| formula | system | method | remark | result |
|---|---|---|---|---|
| the reaction AlF* → Al* + F* on Mo(111) | - | harmonic transition-state theory on optB88-vdW//rev-vdW-DF2 | the same calculation in rev-vdW-DF2 missed its lab check on barriers | log10 kf(200 °C) in s⁻¹ 8.7; log10 kf(300 °C) in s⁻¹ 9.4; log10 kf(400 °C) in s⁻¹ 9.9; log10 of the reverse rate coefficient in s⁻¹ per surface site at 300 °C, for unit coverages of the reacting species 10.6; reactive sticking coefficient at 300 °C (log10) 0.0 |
| BH* dissociation to B* and H* on the Ni(111) surface | - | harmonic transition-state theory on optB88-vdW//rev-vdW-DF2 | the same calculation in rev-vdW-DF2 missed its lab check on barriers | log10 kf(200 °C) in s⁻¹ 5.0; log10 kf(300 °C) in s⁻¹ 6.5; log10 kf(400 °C) in s⁻¹ 7.6; log10 of the reverse rate coefficient in s⁻¹ per surface site at 300 °C, for unit coverages of the reacting species 10.3 |
| dissociation of adsorbed BHOC(CH3)(CHC(CH3)(O)) into acac* and BH* on Ru(10-15) | acac: acetylacetonate | harmonic transition-state theory on RPBE//rev-vdW-DF2 | - | log10 kf(200 °C) in s⁻¹ 8.6; log10 kf(300 °C) in s⁻¹ 9.4; log10 kf(400 °C) in s⁻¹ 10.0; log10 of the reverse rate coefficient in s⁻¹ per surface site at 300 °C, for unit coverages of the reacting species 5.3 |
| PH2(ads) → PH(ads) + H(ads) on hexagonal MoSi2(10-11) (Si termination) | - | harmonic transition-state theory on RPBE//rev-vdW-DF2 | the surface itself rearranges; the saddle is mainly another motion than the bond's breaking | log10 kf(200 °C) in s⁻¹ 6.1; log10 kf(300 °C) in s⁻¹ 7.3; log10 kf(400 °C) in s⁻¹ 8.2 |
| the reaction CH3N(CH)CH2CH2N(CH2)CH3* → CH3N(C)CH2CH2N(CH2)CH3* + H* on Al/Co-terminated CoAl(110) | - | harmonic transition-state theory on optB88-vdW//rev-vdW-DF2 | the same calculation in rev-vdW-DF2 missed its lab check on barriers | log10 kf(200 °C) in s⁻¹ 11.8; log10 kf(300 °C) in s⁻¹ 12.3; log10 kf(400 °C) in s⁻¹ 12.6; log10 of the reverse rate coefficient in s⁻¹ per surface site at 300 °C, for unit coverages of the reacting species -1.7 |
| the reaction CHCHCHCHCH* → CHCHCHCHC* + H* on Ir(111) | - | harmonic transition-state theory on RPBE//rev-vdW-DF2 | - | log10 kf(200 °C) in s⁻¹ 10.3; log10 kf(300 °C) in s⁻¹ 10.8; log10 kf(400 °C) in s⁻¹ 11.1; log10 of the reverse rate coefficient in s⁻¹ per surface site at 300 °C, for unit coverages of the reacting species 7.5 |
| dissociation of adsorbed CHOH into adsorbed HCO and H on Ni/Si-terminated NiSi(010) (b < a < c setting) | - | harmonic transition-state theory on RPBE//rev-vdW-DF2 | - | log10 kf(200 °C) in s⁻¹ 7.7; log10 kf(300 °C) in s⁻¹ 8.6; log10 kf(400 °C) in s⁻¹ 9.3; log10 of the reverse rate coefficient in s⁻¹ per surface site at 300 °C, for unit coverages of the reacting species 1.7 |
| reaction Si2H6* → 2 SiH3* on Si-terminated CoSi2(111) precovered with 1.8 PF3 per nm² | 1.12 nm² surface supercell | harmonic transition-state theory on RPBE//rev-vdW-DF2 | the reactant is unbound in this method, so this means little | log10 kf(200 °C) in s⁻¹ -1.4; log10 kf(300 °C) in s⁻¹ 0.7; log10 kf(400 °C) in s⁻¹ 2.2 |
| reaction AlH2(acac)* → AlH(acac)* + H* on Al/Ni-terminated NiAl(110) | acac: acetylacetonate | harmonic transition-state theory on optB88-vdW//rev-vdW-DF2 | the same calculation in rev-vdW-DF2 missed its lab check on barriers | log10 kf(200 °C) in s⁻¹ 13.0; log10 kf(300 °C) in s⁻¹ 13.1; log10 kf(400 °C) in s⁻¹ 13.1; log10 of the reverse rate coefficient in s⁻¹ per surface site at 300 °C, for unit coverages of the reacting species 11.6; reactive sticking coefficient at 300 °C (log10) 0.0 |
| decomposition of adsorbed Al(CH3CH(CH2)CH3)2Cl to adsorbed Al(CH3CH(CH2)CH3)2 and an adsorbed Cl atom on the Al-terminated (001) surface of θ-CuAl2 | - | harmonic transition-state theory on RPBE//rev-vdW-DF2 | - | log10 kf(200 °C) in s⁻¹ 10.1; log10 kf(300 °C) in s⁻¹ 10.6; log10 kf(400 °C) in s⁻¹ 10.9; log10 of the reverse rate coefficient in s⁻¹ per surface site at 300 °C, for unit coverages of the reacting species 10.6; reactive sticking coefficient at 300 °C (log10) -5.7 |
| reaction Ti(N(CH3)2)2* + H* → Ti(N(CH3)2)* + HN(CH3)2* on Si-terminated TiSi(210) (axes b < c < a) | - | harmonic transition-state theory on RPBE//rev-vdW-DF2 | a lower minimum lies just before the saddle; only an estimate, as no saddle converged | log10 of the site-normalized forward rate constant in s⁻¹ at unit coverages, 200 °C 1.2; log10 of the site-normalized forward rate constant in s⁻¹ at unit coverages, 300 °C 3.3; log10 of the site-normalized forward rate constant in s⁻¹ at unit coverages, 400 °C 4.8 |
| reaction Mo((CH3)3CN)* → Mo(CH3C(CH2)(CH3)N)* + H* on Mo/N-terminated β-Mo2N(001) | - | harmonic transition-state theory on RPBE//rev-vdW-DF2 | the program warned about an electronic state | log10 kf(200 °C) in s⁻¹ 2.4; log10 kf(300 °C) in s⁻¹ 4.1; log10 kf(400 °C) in s⁻¹ 5.3 |